First-principles data

Task: estimate the r2SCAN+rVV10 result for the reaction H2 → H* + H* on bare WC(0001), ending in W (0.88 nm² cell) (remark: this method missed its lab check on barriers).
Answer: reaction barrier from the adsorbed state 0.18 eV and transition-state energy relative to the separated reactants -0.35 eV

Q: What does LAK on r2SCAN geometries give for a Zn atom (bonded to 6 O at 1.99 to 2.27 Å) in amorphous InGaZnO4 (defect-free, quenched sample 2) (remark: such values missed their lab check; a learned potential made the glass; the sign means little, as η is near 1)?
A: The C_Q (e²qQ/h) of ⁶⁷Zn is 3.1 MHz.

Q: What does ωB97M-V/SMD//B3LYP-D4 with no outer waters give for the NCS⁻ anion in water (singlet; ligand, in any protonation state: thiocyanate)?
A: The q_IAO(most negative donor atom) is -0.61 e.

Task: estimate the rev-vdW-DF2 result for the reaction Co(cyclo[CCHCHCHCH])(Cp)* → Co(Cp)* + cyclo[CCHCHCHCH]* on Co(0001) (remark: the saddle has no imaginary mode on a rigid slab).
Answer: breaking Co-C bond distance at the TS 2.89 angstrom, q_Bader(ads) at the TS -0.51 e and ZPE correction to the forward barrier -0.04 eV

Q: What does LDA give for wurtzite ZnO with lanthanum substituted on 4.17% of cation sites and a compensating cation-vacancy concentration of 2.08% of cation sites (stress-free, one quasi-random Zn45La2O48 cell, single domain) (remark: not checked against measurements)?
A: The stiffness matrix element C11 is 187 GPa, the stiffness matrix element C12 is 116 GPa, the stiffness matrix element C13 is 101 GPa, the stiffness matrix element C33 is 204 GPa and the stiffness matrix element C44 is 34 GPa.

Q: What does ωB97M-V/SMD//B3LYP-D4 give for Mo-O bond breaking by HF2⁻(aq) in MoO3 modeled as a MoO2(OH)-OMoO2OH cluster (3 further explicit waters, etchant at 1 mol/L, a path on which the metal first binds the new group) (remark: this method missed its lab check; in ωB97M-V/SMD it lies below a neighboring minimum, so is no barrier from that side; includes the metal's uptake of water; the metal may hold too few waters; forms with a further bridge, which can be much lower, were left out)?
A: The G(TS3, Mo-O breaking) − ΣG(isolated reactants) at 25 °C is -7.5 kJ/mol.

Q: What does r2SCAN give for an O atom (bonded to 1 Ga and 2 Zn; 2.57 Å from the defect) at interstitial H (charge +1; as a hydroxyl; nearest metals Ga at 2.4 Å, Ga at 2.4 Å, Zn at 2.4 Å, Ga at 2.7 Å and Zn at 2.8 Å) in amorphous In-Ga-Zn oxide (In:Ga:Zn = 1:2:1) (remark: not checked against measurements; a learned potential made the glass; without the cell's charged background, about 0.2 eV higher per unit of positive charge; with the core hole its sign may differ)?
A: The initial-state O 1s core-level binding energy shift relative to the O average in the defect-free film is 0.04 eV and the ΔEB(O 1s, initial state) with respect to the same site in the defect-free cell is 0.17 eV.

Q: What does r2SCAN with spin–orbit coupling give for hafnium tin carbide MAX phase (r2SCAN structure)?
A: The ballistic-limit conductance per cross-sectional area, current crossing the (0001) plane is 0.344 ×10¹⁵ S/m², the ballistic-limit conductance per cross-sectional area, current crossing the (10-10) plane is 0.574 ×10¹⁵ S/m², the ballistic-limit conductance per cross-sectional area, current crossing the (11-20) plane is 0.579 ×10¹⁵ S/m² and the ballistic-limit conductance per cross-sectional area, current crossing the (10-11) plane is 0.573 ×10¹⁵ S/m².

Q: What does ωB97M-V//PBE0-D3(BJ) give for the gas-phase reaction BiMeCl2 → BiCl2 + Me (remark: not checked against measurements)?
A: The bond dissociation enthalpy, ΔH_298 is 208.7 kJ/mol, the Gibbs free energy change of the reaction at 298 K and 1 bar is 164 kJ/mol, the Gibbs free energy change of the reaction at 500 K and 1 bar is 133 kJ/mol and the Gibbs free energy change of the reaction at 700 K and 1 bar is 103 kJ/mol.

Task: estimate the r2SCAN result for the 12 non-hydroxyl O atoms (those within 4 Å of the defect) at interstitial H (charge -1; as a hydroxyl; nearest metals Zn at 2.3 Å, Ga at 2.5 Å, Ga at 2.5 Å, Zn at 2.6 Å and Zn at 2.8 Å) in amorphous indium gallium zinc oxide with an atomic ratio of In:Ga:Zn = 2:1:2 (remark: not checked against measurements; a learned potential made the glass; metals trap two of the electrons, and in HSE06 such forms are almost never as stable as charge +1; without the cell's charged background, about 0.2 eV higher per unit of positive charge).
Answer: mean initial-state chemical shift in O 1s binding energy with respect to the same sites in the defect-free host -0.07 eV

Q: What does PBEsol on r2SCAN+rVV10 geometries give for a free-standing (-101) slab of monoclinic (P21/c) Hf0.5Zr0.5O2 with 8 cation layers (Hf and Zr in alternate planes, bare) (remark: not checked against measurements)?
A: The surface energy σ (mean of both faces) is 1.4 J/m², the ΔE_tot w.r.t. the bulk P21/c phase is 383.5 meV per cation and the magnitude of the vacuum-level step across the film is 0.00 eV.

Q: What does HSE06 give for interstitial Na in B-Nb2O5 (C2/c) (remark: a lower state may be missing; a less sure level; may be too deep; the host's gap is unsure; this method missed its lab check)?
A: The (+1/0) CTL above the VBM is 4.00 eV and the (+1/0) CTL below the CBM is 0.17 eV.